- amorphous Al<sub>2</sub>O<sub>3</sub> with 7.2 OH/nm², reaction [C6H5N]H* + Hf(NMe2)4 → [C6H5N]Hf(NMe2)3* + HNMe2 (Hf(NMe2)4 = tetrakis(dimethylamido)hafnium) at a full inhibitor layer of aniline (bound by aniline + OH* → C6H6N* + H2O; 4.5 per nm²), 1.11 nm² cell, gas at 10 Pa: transition-state theory on HSE06-D3(BJ)//r2SCAN+rVV10 (remark: not checked against measurements; from a constrained structure, not a true saddle; one patch of a glass that a learned potential made; the final products' energy is unknown; the slab has a lower form; with estimated vibrations) lg(r<sub>net</sub> / s⁻¹) per site, competing pathways excluded, T = 150 °C -60.4, lg(r<sub>net</sub> / s⁻¹) per site, competing pathways excluded, T = 250 °C -49.9, lg(r<sub>net</sub> / s⁻¹) per site, competing pathways excluded, T = 350 °C -42.7
- MnP-type PdSi [Pnma, orthorhombic]: PBEsol + Boltzmann transport (remark: the same calculation in r2SCAN missed its lab check) electron mean free path in the a direction at 295 K, as the ρλ product over the electron-phonon resistivity 9.38 nm, λ<sub>b</sub> at 295 K, electron mean free path from (ρλ)_b/ρ<sub>ph</sub>,b 9.28 nm, electron mean free path in the c direction at 295 K, as the ρλ product over the electron-phonon resistivity 10.6 nm, a-axis electron mean free path at 295 K (current-weighted average) 9.82 nm, current-weighted average electronic mean free path in the b direction at 295 K 9.82 nm, current-weighted average electronic mean free path in the c direction at 295 K 10.9 nm
- splitting of CH<sub>2</sub>NH<sub>2</sub>* into CH<sub>2</sub>* and NH<sub>2</sub>* on the TaSi<sub>2</sub>(10-12) surface with silicon as the outermost layer: r2SCAN+rVV10//rev-vdW-DF2 (remark: not checked against measurements; the surface itself rearranges) reaction energy E<sub>rxn</sub>, non-interacting separate adsorbates -0.86 eV
- MoOCl<sub>3</sub> surface species on tetragonal MoSi<sub>2</sub>(110) with Mo and Si in the outermost layer: rev-vdW-DF2 (remark: this method missed its lab check) adsorption energy (negative values indicate binding) -4.63 eV, formation energy ΔE<sub>f</sub> with respect to solid molybdenum and gaseous HCl, H<sub>2</sub>O and H<sub>2</sub> -5.05 eV